crystal  case  theory  remark  result
a-In–Ga–Zn–O with cation ratio In:Ga:Zn = 1:3:6  O atom (bonded to 1 Ga and 2 Zn; to 1 In, 1 Ga and 1 Zn without the defect; 2.77 Å from the defect) at an O vacancy holding one H (charge -1; as H on metal; the missing O was bonded to 1 Ga and 2 Zn; nearest metals Ga at 1.8 Å, Zn at 1.9 Å, Zn at 2.5 Å, Ga at 2.9 Å and Zn at 3.4 Å)  r2SCAN  not checked against measurements; a learned potential made the glass; it may ionize in a larger cell; metals trap two of the electrons, and in HSE06 such forms are almost never as stable as charge +1; without the cell's charged background, about 0.2 eV higher per unit of positive charge; with the core hole its sign may differ  O 1s binding energy shift in the initial-state approximation, relative to the O mean in the pristine film -0.01 eV; initial-state O 1s core-level binding energy shift relative to the same atom in the defect-free structure -0.25 eV
a-In–Ga–Zn–O with cation ratio In:Ga:Zn = 4:2:3  O atom (bonded to 2 In and 2 Ga; to 1 In and 2 Ga without the defect; 3.84 Å from the defect) at an O vacancy (charge 0; the missing O was bonded to 2 In and 1 Zn; nearest metals In at 1.8 Å, Zn at 2.0 Å, In at 2.1 Å, In at 3.5 Å and Ga at 3.5 Å)  r2SCAN  not checked against measurements; a learned potential made the glass; with the core hole its sign may differ  O 1s binding energy shift in the initial-state approximation, relative to the O mean in the pristine film 0.68 eV; initial-state O 1s core-level binding energy shift relative to the same atom in the defect-free structure -0.13 eV
a-In-Ga-O (cation ratio In:Ga = 2:1)  O atom (bonded to 2 In and 1 Ga; to 3 In and 1 Ga without the defect; 2.47 Å from the defect) at an O vacancy with one H 4.1 Å away (charge -1; as H on metal; the missing O was bonded to 1 In and 2 Ga; the metals nearest to the vacant site are In at 1.6 Å, In at 1.6 Å, In at 2.9 Å, In at 3.2 Å and Ga at 3.5 Å)  r2SCAN  not checked against measurements; a learned potential made the glass; metals trap two of the electrons, and in HSE06 such forms are almost never as stable as charge +1; without the cell's charged background, about 0.2 eV higher per unit of positive charge; with the core hole its sign may differ  O 1s binding energy shift in the initial-state approximation, relative to the O mean in the pristine film -0.55 eV; initial-state O 1s core-level binding energy shift relative to the same atom in the defect-free structure -0.50 eV
a-In-Zn-O (cation ratio In:Zn = 1:2)  O atom (neighbours Zn at 1.95 Å (which has 4 O), Zn at 1.97 Å (4 O), In at 2.17 Å (5 O), In at 2.48 Å (6 O)), quenched sample no. 6, free of defects  r2SCAN  not checked against measurements; a learned potential made the glass  O 1s binding energy shift in the initial-state approximation, relative to the O mean in the pristine film -0.25 eV